We ran r2SCAN on a Zn atom (bonded to 4 O; 3.11 Å from the defect) at interstitial H (charge -1; as H on metal; nearest metals Ga at 1.6 Å, Zn at 3.0 Å, In at 3.0 Å, Zn at 3.1 Å and Ga at 3.2 Å) in InGaZnO4 quenched into the amorphous state at 270 K ps⁻¹ (remark: such values missed their lab check; a learned potential made the glass; usually not the lowest form at this charge; includes a lasting rearrangement of the glass) and found that its quadrupole coupling C_Q of ⁶⁷Zn is 32.8 MHz and its field-gradient asymmetry η is 0.25.